First-principles data

GGA-PBEsol run on α-cristobalite SiO2(101) with 4.9 single silanols per nm², band of the O-H stretch of weakly hydrogen-bonded OH bonded to Si (the lower in wavenumber of 2 such; one mode per cell) at the reacting site before the step O-Hf(C5H5)2Cl* + H2O → O-Hf(C5H5)2(OH)* + HCl (earlier: HfCp2Cl2 binds at O-H and loses Cl as HCl), 1.6 nm² cell (remark: not checked against measurements; rough, from few k-points) finished: IR intensity per cell summed over both in-plane directions = 500 km/mol